Simulation summary

a (111)-oriented YCu4In surface (#216) (In-terminated, with Cu beneath and, on the other side, terminated by 3 Cu, with Y beneath) was studied in r2SCAN meta-GGA, where its mean surface energy equals 1.62 J/m² and its mean tensile surface stress averaged over directions equals 1.1 N/m.
Within r2SCAN+rVV10 with HSE06 band edges, a Na-on-Rb antisite (NaRb) in RbNaS (#129) is found to have a transition level above valence band (+1/0) of 0.36 eV and a transition level below conduction band (+1/0) of 3.11 eV.
Be on Al's site next to Be on Al's site in wurtzite AlN (P63mc) was studied in HSE06 hybrid DFT (remark: the host may rearrange around Be_Al–Be_Al(+1)), where its transition level above valence band (+1/-1) equals 0.89 eV and its transition level below conduction band (+1/-1) equals 4.71 eV.
a (110)-oriented Pd(SO4)2 surface (#12) (O-terminated, with O and S beneath, from the bulk band edges) was studied in HSE06 hybrid DFT, where its ionization potential equals 9.8 eV.
Within r2SCAN+rVV10 on a learned potential's paths, Ag migration by the interstitial mechanism in AgZnGaSe3 (Cm) (charge: 1, path: the easiest that leads in all three directions) is found to have a migration barrier in all three directions of 0.72 eV.
Within HSE06 hybrid DFT, a Na–K defect pair (NaSn–KSn) in α-tin monoxide (remark: shallow levels aren't counted) is found to have an only stable charge of -2 e.
Hf_{i} migration in diamond-cubic carbon (charge state 0) was studied in r2SCAN meta-GGA, where its migration barrier (in all three dimensions) equals 3.27 eV.
Within r2SCAN meta-GGA, P migration by the interstitial mechanism in SrTiO3 (I4/mcm) (tetragonal, charge +5) is found to have a migration barrier (in all three dimensions) of 2.43 eV.
Within r2SCAN meta-GGA, a (110)-oriented Sm5Tl3 surface (#140) (terminated by 2 Sm, with Tl beneath and, on the other side, Sm2Tl2-terminated, with 2 Sm beneath) is found to have a mean surface energy of 1.11 J/m² and a mean tensile surface stress averaged over directions of 0.6 N/m.
The (10-11) surface of SrMg2N2 (P-3m1) (ending in Mg over N, from the bulk band edges) was studied in r2SCAN meta-GGA, where its ionization potential equals 3.0 eV.
Within r2SCAN+rVV10, a (100)-oriented MgHg2Cd2Te5 surface (#119) (MgHg2Cd2Te5-terminated, with MgHg2Cd2Te5 beneath) is found to have a tensile surface stress averaged over directions of 0.3 N/m.
Within r2SCAN with HSE06 band edges, Zr at the Y position (ZrY) in Sr2YAg5S6 (#12) (in the growth that favours it most) (remark: further charges may be stable) is found to have a formation energy with Fermi level in mid gap of 0.78 eV.
a (100)-oriented Pd5AlGe surface (#123) (terminated by half a plane of Pd2Al, with Pd3Ge beneath) was studied in r2SCAN meta-GGA, where its tensile surface stress averaged over directions equals 0.7 N/m.
Within r2SCAN meta-GGA, a (0001)-oriented titanium digermanide surface (#180) (TiGe2-terminated, with TiGe2 beneath) is found to have a surface energy of 1.6 J/m².
Within HSE06 hybrid DFT, the (20-1) surface of Tl2Sn2S3 (C2/c) (ending in TlSnS over S, from the bulk band edges) is found to have an electron affinity of 3.5 eV.
Within r2SCAN meta-GGA, a (10-1)-oriented BiAl(BO3)2 surface (#5) (O-terminated, with O and O beneath, from the bulk band edges) is found to have an electron affinity of 3.9 eV.
Within r2SCAN with HSE06 band edges, Al at the Si position (AlSi) in KBaYSi2O7 (#14) (site 4e at 0.33 0.73 0.38, in the growth that favours it most) is found to have a formation energy with Fermi level at valence band top (charge +1) of 1.79 eV, a formation energy with Fermi level at valence band top (charge 0) of 2.04 eV and a formation energy with Fermi level at valence band top (charge -1) of 3.19 eV.
Within r2SCAN meta-GGA, a (110)-oriented LaAu surface (#63) (Au-terminated, with La beneath) is found to have a work function of 3.5 eV.
Within r2SCAN meta-GGA, a (11-20)-oriented Ag2GaAlO4 surface (#164) (Ag2GaAlO4-terminated, with Ag2GaAlO4 beneath) is found to have an outer atoms move out from slab middle (Ag) of 0.07 Å, an outer atoms move out from slab middle (Ga) of -0.09 Å and an outer atoms move out from slab middle (Al) of -0.37 Å.
Within r2SCAN+rVV10 with HSE06 band edges, Cl at the S position (ClS) in Hf2TeS6 (#12) (site 4i at 0.49 0 0.74) is found to have an emission width at 300 K (hole capture at charge -1) of 0.45 eV.
Within r2SCAN meta-GGA, a neutral vacant Sc site (VSc) in Sc2CrFe3 (#194) (Sc-rich) is found to have a defect formation energy of 3.1 eV.
Mg on Al's site in Sr2GaAlSe5 (Cmc21) was studied in r2SCAN+rVV10 with HSE06 band edges (remark: further charges may be stable), where its transition level above valence band (0/-1) equals 0.39 eV and its transition level below conduction band (0/-1) equals 1.88 eV.
Within r2SCAN meta-GGA, a (110)-oriented Sr3CuIrO6 surface (#15) (O-terminated, with Sr beneath and, on the other side, SrO-terminated, with O beneath) is found to have a mean surface energy of 1.14 J/m² and a mean tensile surface stress averaged over directions of 0.3 N/m.
Within r2SCAN+rVV10, Hg/S site exchange in alpha-mercury sulfide (charge: 0) is found to have an energy to exchange two nearby atoms of 2.39 eV.
Within r2SCAN meta-GGA, a W–Ge defect pair (WIn–GeIn) in bixbyite indium(III) oxide (#206) is found to have a binding energy (positive if they attract) (Ge_In(+1) + W_In(+3) → Ge_In–W_In(+4)) of -0.77 eV.
Al at the Mg position (AlMg) in Mg2ZnN2 (#139) (in equilibrium with the phases into which the crystal would decompose) was studied in r2SCAN with HSE06 band edges (remark: further charges may be stable), where its formation energy with Fermi level in mid gap equals 0.59 eV.
a (10-10)-oriented YbCuSi surface (#194) (terminated by half a plane of Yb, with CuSi beneath) was studied in r2SCAN meta-GGA, where its outer atoms move out from slab middle (Yb) equals -0.33 Å.
Within r2SCAN meta-GGA, the (001) surface of Ba3Bi2O7 (I4/mmm) (ending in O over Ba) is found to have a work function of 2.4 eV.
Ni at the Ga position (NiGa) in gallium nitride was studied in HSE06 hybrid DFT, where its zero phonon line (hole capture at charge -1) equals 1.72 eV, its relaxation energy (hole capture at charge -1) equals 0.50 eV, its mean phonon energy (hole capture at charge -1) equals 71 meV, its lower bound on the Huang Rhys factor (hole capture at charge -1) equals 7.0, its classical barrier to nonradiative capture (hole capture at charge -1) equals 0.76 eV and its emission peak if radiative (hole capture at charge -1) equals 1.23 eV.
Within r2SCAN with HSE06 band edges, N at the O position (NO) in α-bismuth(III) oxide (site 4e at 0.28 0.2 0.21) is found to have a unpaired electrons (charge +3) of 2, a unpaired electrons (charge +1) of 0.00, a unpaired electrons (charge 0) of 1 and a unpaired electrons (charge -1) of 0.00.
A neutral vacant Cu site (VCu) in CaLa2Cu2O6 (#139) (Cu-rich) was studied in r2SCAN meta-GGA, where its defect formation energy equals 1.7 eV.
a (131)-oriented YCo3O6 surface (#12) (terminated by 3 O, with YCo3 beneath) was studied in r2SCAN+U, where its filled surface states above valence top equals 0.40 eV, its empty surface states below conduction bottom equals 0.37 eV and its tensile surface stress averaged over directions equals 1.3 N/m.